We ran r²SCAN on ScPdSn in P-62c, #190 and found that its bulk modulus is 114 GPa. When ordered ZnTe0.8Se0.2 in I-4, #82 is calculated with HSE06, the calculated least direct gap is 2.27 eV. We ran r²SCAN on orthorhombic Pt3Si and found that its density is 17.17 g/cm³, its energy above competing phases is 72 meV/atom, its cohesive energy is 5.96 eV/atom and its states at Fermi level is 0.23 per eV per atom. Experimentally, it has a density of 17.19 g/cm³ (β, CFe3 type). We ran derived from a search for surface states (r²SCAN) on InGa2P3 in Cc (remark: may differ on a face or cut of like energy) and found that its share of the crystal's semilocal gap that the face keeps is 82 %. We ran r²SCAN on a H interstitial defect in LaZn11 in I41/amd, #141 and found that its binding energy of one added H atom is -0.65 eV, its volume that one added H atom takes up is 4.3 Å³ and its change of the cell's net moment with one H atom added is 0.00 μB. When Sc7NbV8O32 in C2, #5 is calculated with r²SCAN, the formation energy is -3.06 eV/atom. When a (0 0 1)-oriented CdSeO3 surface in Pnma, #62 is calculated with r²SCAN+rVV10, the surface energy is 0.54 J/m2. When a Te-for-Si substitution in Si2ON2 in Cmc21, #36 is calculated with r²SCAN, against HSE06's band edges, the defect's donor level, below the conduction-band bottom is 5.01 eV, the defect's acceptor level, above the valence-band top is 4.36 eV and the defect's deepest level, from the nearer band edge is 2.25 eV. When Ca5Ge2N6 in C2/c is calculated with the study of doping limits (r²SCAN, against HSE06's band edges), the n-type doping limit below the conduction-band bottom is 0.49 eV. When FeAl2O4 in Fd-3m is calculated with r²SCAN, the largest atomic moment is 3.24 μB, the magnetisation is 0.00 T and the lead of parallel spins over the best other order is -25 meV per magnetic atom. When Rh2Zn3Sn2 in P63/mmc, #194 is calculated with r²SCAN, the magnetic moment is 0.00 μB/atom. When a (1 0 3)-oriented BaMg5Cu2 surface in Immm, #71 is calculated with RPBE, the adsorption energy of H by RPBE is -0.29 eV.